## monoclinic NaOH [P21/m], +0.75% biaxial strain in the (010) plane
PW91 results
me*: 0.48 m_0